First-principles data

compound & space group & case & theory & remark & result \\
\hline
MnCrV$_{2}$ & #225 & neutral vanadium vacancy defect, 32-atom cell, from the pure elements & HSE06 & doubtful: it includes the strain energy of another functional's geometry & defect formation energy 4.97 eV \\
Ga$_{3}$AuSc$_{2}$(11-20) surface & #156 & 10.8 Å film & LDA & - & work function 4.48 eV \\
In2GaP3 & Cm & neutral In vacancy (site 3 of 4), 36-atom cell, from the pure elements & r²SCAN & doubtful & defect formation energy 4.42 eV \\
CuCo$_{2}$Si$_{2}$ & #127 & Fe substitutional on Co, 1 in 12 & r²SCAN & - & substitution energy 0.58 eV \\
Al$_{2}$InAsSb$_{2}$(010) surface & #44 & 12.9 Å film & PBEsol & - & surface energy 0.62 J/m2 \\
ordered HfTa$_{0.5}$Nb$_{1.5}$C$_{3}$ & #164 & neutral Hf vacancy defect, 36-atom cell & r²SCAN & - & density of states within about 0.4 eV of the Fermi level 0.256 states/eV per atom \\
LaNiCu2 & R3m & neutral Cu vacancy (10-fold site), 32-atom cell & vdW-DF-C09 & - & density of states within about 0.4 eV of the Fermi level 0.619 states/eV per atom \\
Rh$_{3}$Ir$_{7}$(010) surface & #12 & 5.7 Å film & r²SCAN+SOC & doubtful: it includes the strain energy of another functional's geometry & surface energy 2.98 J/m2 \\
Heusler InAu$_{2}$Y(110) surface & #225 & 7.3 Å film & v2-sregTM & - & work function 3.93 eV \\
ordered Mg$_{2.5}$Zn$_{0.5}$In & #12 & neutral Zn vacancy defect, 32-atom cell, from the pure elements & HSE06 & doubtful: it includes the strain energy of another functional's geometry & defect formation energy 0.95 eV \\
BaMg2Bi2 & I4/mmm & (101) surface, 17.6 Å film & HISS & - & ionization energy 4.74 eV \\
Zr3CN2 & P-6m2 & F substituting for N (site 1 of 2), 1 in 12 & LDA & doubtful: the average over energy may be far from the value at the Fermi level itself, and can even change the other way & density of states within about 0.4 eV of the Fermi level 0.278 states/eV per atom \\
Ga$_{2}$Ca$_{2}$Sr(100) surface & #139 & 9.7 Å film & r²SCAN+SOC & - & work function 2.62 eV \\
Y3Zr2N4 & P-3m1 & W substituting for Zr, 1 in 8 & MS-PBEl & - & density of states within about 0.4 eV of the Fermi level 0.364 states/eV per atom \\
CdHg2Zn2Se5 & Imm2 & (100) surface, 6.2 Å film & r²SCAN+rVV10 & - & electron affinity 4.26 eV \\
Au$_{11}$PtSr & #2 & - & PBEsol & - & density of states within about 0.4 eV of the Fermi level 0.296 states/eV per atom \\